formula; symmetry; method; Hill-averaged shear modulus GH [GPa]; modulus of elasticity (Hill average) [GPa]; Γ-point frequency of the computational cell's topmost phonon branch [1/cm]; Poisson's ratio from the Hill-averaged bulk and shear moduli; polycrystalline longitudinal sound velocity [km s⁻¹]; polycrystalline transverse sound velocity [km s⁻¹]
Ni8Au3; C2/m; PET-OMat-S (machine-learned potential); 54.85; 149.3; 255.5; 0.361; 4.479; 2.090